Computed values

cubic Co1 Ge1 Mn1 Ti1 [F-43m, No. 216] | DFT-PBEsol | energy of formation: -0.5 eV/atom
tetragonal Ag2 Ba1 Pb2 [I4/mmm, No. 139] | DFT-PBEsol | energy of formation: -0.3 eV/atom
monoclinic Ag1 Au1 Ba1 Se4 Si1 [C2, No. 5] | PET-OMat-S (machine-learned potential) | energy of formation: -0.8 eV/atom
rhombohedral Ag1 I6 Na2 Y1 [R3, No. 146] | MACE-MPA-0 (machine-learned potential) | energy of formation: -1.3 eV/atom
orthorhombic Ba4 N2 Se1 [Cmcm, No. 63] | r2SCAN+rVV10 (remark: doubtful: it includes the strain energy of another functional's geometry) | energy of formation: -1.1 eV/atom
orthorhombic In1 La1 Se3 [Pnma, No. 62] | PET-OMat-S+D3(BJ) (machine-learned potential) | energy of formation: -1.3 eV/atom
tetragonal B1 Li1 S2 [I-42d, No. 122] | DFT-HSE06 (remark: doubtful: it includes the strain energy of another functional's geometry) | energy of formation: -0.9 eV/atom
Co3PtSi4 [R3] | DFT-PBEsol | energy of formation: -0.6 eV/atom
ScAuTe3 [Cmc21] | SOGGA11 (remark: doubtful: it includes the strain energy of another functional's geometry) | energy of formation: -0.6 eV/atom
cubic Ag6 As1 O8 Sb1 [P23, No. 195] | mBEEF | energy of formation: -0.8 eV/atom
rhombohedral Ge2 Mg1 [R-3m, No. 166] | SevenNet-0 (machine-learned potential) | energy of formation: -0.1 eV/atom
In5P2Bi3 [I-4m2] | AM05 (remark: doubtful: it includes the strain energy of another functional's geometry) | energy of formation: 0.0 eV/atom